Relaxed structures from a DFT study of the etch step *Ir + *OH + HF(g) → *Ir-F + H2O(g) (HF turning OH into H2O; once the site has reacted with 1 HF) on Ir(111), with a quarter layer of O in fcc hollows (2×2)

They can include metastable forms and reference structures, such as a clean host or a free molecule. Learned potentials proposed many of the starting structures, and made any amorphous part.

A slab (F2Ir64O3), relaxed in r2SCAN+rVV10 with the first 32 atoms held:
69
Lattice="10.8437 0 0 -5.4218 9.3909 0 0 0 25" pbc="T T F"
Ir 0 1.565 6
Ir 2.711 1.565 6
Ir 5.422 1.565 6
Ir 8.133 1.565 6
Ir -1.355 3.913 6
Ir 1.355 3.913 6
Ir 4.066 3.913 6
Ir 6.777 3.913 6
Ir -2.711 6.261 6
Ir 0 6.261 6
Ir 2.711 6.261 6
Ir 5.422 6.261 6
Ir -4.066 8.608 6
Ir -1.355 8.608 6
Ir 1.355 8.608 6
Ir 4.066 8.608 6
Ir 1.355 0.783 8.213
Ir 4.066 0.783 8.213
Ir 6.777 0.783 8.213
Ir 9.488 0.783 8.213
Ir 0 3.13 8.213
Ir 2.711 3.13 8.213
Ir 5.422 3.13 8.213
Ir 8.133 3.13 8.213
Ir -1.356 5.478 8.213
Ir 1.355 5.478 8.213
Ir 4.066 5.478 8.213
Ir 6.777 5.478 8.213
Ir -2.711 7.826 8.213
Ir 0 7.826 8.213
Ir 2.711 7.826 8.213
Ir 5.422 7.826 8.213
Ir 5.421 0.002 10.378
Ir 8.133 0.007 10.375
Ir 1.354 2.34 10.409
Ir 4.067 2.345 10.378
Ir -1.358 2.356 10.409
Ir 6.774 2.352 10.401
Ir -2.701 4.687 10.414
Ir -0.019 4.689 10.408
Ir 2.717 4.694 10.377
Ir 5.423 4.695 10.379
Ir -1.348 7.035 10.439
Ir 4.051 7.036 10.443
Ir 6.777 7.04 10.378
Ir 1.353 7.051 10.368
Ir -2.712 9.382 10.375
Ir 5.422 9.382 10.374
Ir 1.379 3.846 12.524
Ir 1.36 8.601 12.542
Ir 0.065 1.559 12.63
Ir 2.672 1.57 12.634
Ir 5.467 1.598 12.644
Ir 8.064 1.585 12.635
Ir 6.756 3.843 12.637
Ir -1.326 3.921 12.612
Ir 4.036 3.925 12.56
Ir -2.67 6.305 12.639
Ir -0.004 6.305 12.569
Ir 2.717 6.282 12.573
Ir 5.373 6.282 12.643
Ir -4.065 8.599 12.566
Ir -1.365 8.564 12.645
Ir 4.081 8.56 12.645
O 9.477 0.797 13.848
O 6.782 5.461 13.847
O 4.078 0.788 13.868
F 1.325 5.963 14.264
F -1.325 3.906 14.545

A slab (F2Ir64O3), relaxed in r2SCAN+rVV10 with the first 32 atoms held:
69
Lattice="10.8437 0 0 -5.4218 9.3909 0 0 0 25" pbc="T T F"
Ir 0 1.565 6
Ir 2.711 1.565 6
Ir 5.422 1.565 6
Ir 8.133 1.565 6
Ir -1.355 3.913 6
Ir 1.355 3.913 6
Ir 4.066 3.913 6
Ir 6.777 3.913 6
Ir -2.711 6.261 6
Ir 0 6.261 6
Ir 2.711 6.261 6
Ir 5.422 6.261 6
Ir -4.066 8.608 6
Ir -1.355 8.608 6
Ir 1.355 8.608 6
Ir 4.066 8.608 6
Ir 1.355 0.783 8.213
Ir 4.066 0.783 8.213
Ir 6.777 0.783 8.213
Ir 9.488 0.783 8.213
Ir 0 3.13 8.213
Ir 2.711 3.13 8.213
Ir 5.422 3.13 8.213
Ir 8.133 3.13 8.213
Ir -1.356 5.478 8.213
Ir 1.355 5.478 8.213
Ir 4.066 5.478 8.213
Ir 6.777 5.478 8.213
Ir -2.711 7.826 8.213
Ir 0 7.826 8.213
Ir 2.711 7.826 8.213
Ir 5.422 7.826 8.213
Ir 2.71 0.002 10.375
Ir 5.423 0.001 10.379
Ir 8.126 0.002 10.384
Ir 1.357 2.332 10.398
Ir 6.773 2.35 10.405
Ir -1.361 2.377 10.428
Ir 4.067 2.35 10.378
Ir -2.71 4.696 10.383
Ir 0.002 4.693 10.369
Ir 2.721 4.71 10.405
Ir 5.418 4.696 10.379
Ir -4.07 7.05 10.367
Ir 1.34 7.035 10.448
Ir 4.054 7.048 10.429
Ir -1.366 7.052 10.411
Ir 5.411 9.39 10.37
Ir 1.385 3.863 12.528
Ir 0.054 1.581 12.632
Ir 2.672 1.574 12.634
Ir 5.477 1.6 12.65
Ir 8.078 1.594 12.642
Ir -1.304 3.936 12.585
Ir 4.053 3.921 12.558
Ir 6.775 3.857 12.643
Ir -0.011 6.249 12.575
Ir -2.727 6.321 12.587
Ir 2.718 6.264 12.604
Ir 5.403 6.286 12.619
Ir -4.073 8.617 12.563
Ir -1.371 8.569 12.634
Ir 1.346 8.595 12.567
Ir 4.08 8.579 12.624
O 4.084 0.791 13.868
O 9.48 0.792 13.864
O 6.784 5.462 13.87
F -0.732 5.122 14.31
F 2.67 6.222 14.55
